We ran PET-OMAD-S (machine-learned potential) on TaW$_{5}$Mo$_{4}$ (P4/mmm, #123) ((001) plane strained biaxially by +3%) and found that its elastic strain energy is 36.99 meV/atom and its average in-plane stress (tensile positive) is 12.32 GPa.
We ran HSE06 on Rb$_{3}$K$_{2}$LiSb$_{2}$ (R$\bar{3}$m, #166) and found that its ΔE$_{f}$ is -0.48 eV per atom.
We ran r2SCAN on Hf$_{2}$BiSb$_{3}$ (Fmm2, #42) and found that its density is 10.56 g cm⁻³, its mean nearest-neighbor separation is 2.947 Å, its lattice parameter a is 6.171 Å, its cell parameter along the b axis is 9.825 Å, its unit cell dimension c is 9.657 Å and its average of the 10 shortest interatomic distances from the Hf site is 3.054 Å.
We ran PBEsol on Zr$_{3}$Fe$_{2}$Cu (Cmmm, #65) ((001) plane strained biaxially by -1%) and found that its computed band gap is 0.00 eV.
We ran r2SCAN on Be2BO3H (R-3c) (-3% biaxial strain in the (0001) plane) and found that its average volume per atom is 9.2 Å^3/atom.
We ran SG4 on Bi$_{2}$TeO$_{6}$ (Cmce, #64) (under an applied pressure of 9 GPa) and found that its electron effective mass m* is 0.47 m_e.
We ran rev-vdW-DF2 on PdS$_{6}$Br$_{2}$ (P$\bar{1}$, #2) (ε_[001] = -1%, uniaxial) (remark: doubtful) and found that its electron effective mass m* is 1.09 m_e.
We ran EAM (force field) on CoFe (P$\bar{3}$m1, #164) and found that its elastic constant C$_{44}$ is 59.66 GPa, its Poisson's ratio (Hill) is 0.338, its isotropic aggregate V$_{P}$ is 5.774 km/s, its polycrystalline shear wave velocity is 2.860 km/s and its Debye characteristic temperature from elastic data is 425.0 K.
When LiNbO3-type zinc metastannate (R3c, #161) ((11$\bar{2}$0) plane strained biaxially by -0.75%) is calculated with r2SCAN, the average volume per atom is 11.2 Å^3/atom.
When Al$_{5}$B$_{2}$P$_{2}$As$_{5}$ (R3m, #160) ((0001) plane strained biaxially by +3%) is calculated with r2SCAN, the orientationally averaged effective hole mass (harmonic average) is 0.269 m_e, the elastic strain energy is 19.33 meV/atom and the average in-plane stress (tensile positive) is 5.036 GPa.
We ran HSE06 on La$_{4}$SnPbO$_{10}$ (P2/m, #10) and found that its computed band gap is 2.80 eV.
We ran BLYP+SOC on Ti$_{2}$FeCo (P4/mmm, #123) and found that its D(E) averaged from about 0.2 eV below to about 0.2 eV above E$_{F}$ is 0.843 states/eV per atom, its maximum site-projected spin moment is 0.625 Bohr magnetons and its largest magnitude of the atomic orbital moment μ$_{L}$ is 0.024 Bohr magnetons.
Experiment gives TiRh (phase not stated) a Debye temperature of 383 K (calorimetric). When L10 TiRh is calculated with PBEsol, the Debye characteristic temperature from elastic data is 350.0 K.
We ran SevenNet-0 (machine-learned potential) on Pt$_{3}$CoCu$_{6}$Al$_{2}$ (Cm, #8) (remark: without LO-TO splitting) and found that its highest optical phonon frequency at Γ is 342 cm-1.
We ran HSE06 on Ta2Mo5 (C2/m) (on the lattice of V2Mo5) and found that its D(E) averaged from about 0.2 eV below to about 0.2 eV above E$_{F}$ is 0.361 states/eV per atom, its isotropic shear modulus μ (Hill approximation) is 155.0 GPa, its Hill-averaged Young's modulus is 408.7 GPa, its Poisson's ratio (Hill) is 0.319, its isotropic aggregate V$_{P}$ is 6.540 km/s and its polycrystalline shear wave velocity is 3.373 km/s.
We ran PBEsol on AuCu2GeTe4 (P1) and found that its average volume per atom is 27.0 Å^3/atom.
When 3R-niobium disulphide (ε_[11$\bar{2}$0] = +3%, uniaxial) is calculated with r2SCAN+D3(BJ) (remark: doubtful: the average over energy may be far from the value at the Fermi level itself, and can even change the other way), the D(E) averaged from about 0.2 eV below to about 0.2 eV above E$_{F}$ is 0.911 states/eV per atom.
We ran LDA on Mn$_{3}$Sn (Pm$\bar{3}$n, #223) (remark: not the ground state; doubtful: it includes the strain energy of another functional's geometry) and found that its energy relative to the P63/mmc phase is 87.16 meV/atom.
When YRhH6 (R-3m) (-2% uniaxial strain along [0001]) is calculated with r2SCAN, the computed band gap is 1.52 eV.
We ran r2SCAN on TiSSe (I2$_{1}$2$_{1}$2$_{1}$, #24) (ε_[010] = -1%, uniaxial) and found that its orientationally averaged effective hole mass (harmonic average) is 0.985 m_e, its elastic strain energy is 0.241 meV/atom and its uniaxial stress σ (positive in tension) is -0.160 GPa.
When CrCo$_{2}$Ge (P4/mmm, #123) ((110) plane strained biaxially by +1.6%) is calculated with r2SCAN, the average volume per atom is 11.7 Å^3/atom.
When Ge$_{6}$SnSi$_{3}$C$_{6}$ (Pm, #6) ((001) plane strained biaxially by +2%) is calculated with TASK, the electron effective mass m* is 0.25 m_e.
When Ta$_{3}$NbW$_{2}$Co$_{2}$ (Pmm2, #25) is calculated with HSE06 (remark: doubtful: a missing or small moment may come from starting with too little spin, or none), the D(E) averaged from about 0.2 eV below to about 0.2 eV above E$_{F}$ is 0.531 states/eV per atom.
When MgAg2MoSe4 (I-4) is calculated with HSE12s (remark: not the ground state; doubtful), the electron effective mass m* is 0.64 m_e.
When Ta2V3N5 (P-6m2) is calculated with PBEsol+DMFT, the largest long-lived d-shell local moment in the paramagnetic state is 0.068 Bohr magnetons, the largest unscreened (instantaneous) d-shell local moment is 1.673 Bohr magnetons and the quasiparticle mass enhancement is 1.167.
When Co7Pd (P-6m2) is calculated with PBEsol, the magnetization M is 1.47 μB per atom.
When Na$_{2}$MgTiS$_{4}$ (I$\bar{4}$2m, #121) is calculated with r2SCAN, the min. optical phonon freq. at Γ (imag. as negative) is 72.06 cm-1.
When HfNb$_{2}$P (Cmcm, #63) is calculated with PBEsol, the average volume per atom is 17.0 Å^3/atom.
When Fe$_{4}$Ni$_{3}$ (I4/mmm, #139) (ε_[001] = -2.4%, uniaxial) is calculated with r2SCAN, the average volume per atom is 11.2 Å^3/atom.
We ran HSE06 on a nanosheet of Hf$_{3}$TiS$_{8}$ and found that its computed minimum direct band gap is 1.579 eV.
We ran PBEsol on ScCu$_{2}$O$_{4}$ (I4$_{1}$/a, #88) and found that its bulk modulus B is 185 GPa.
We ran MACE-MPA-0 (machine-learned potential) on Al$_{2}$S$_{3}$ (aluminium sulfide) (I4$_{1}$md, #109) and found that its isotropic shear modulus μ (Hill approximation) is 17.80 GPa, its Hill-averaged Young's modulus is 45.07 GPa, its elastic constant C$_{11}$ is 79.09 GPa, its elastic constant C$_{12}$ is 12.41 GPa, its elastic constant C$_{13}$ is 13.12 GPa and its elastic constant C$_{33}$ is 56.41 GPa.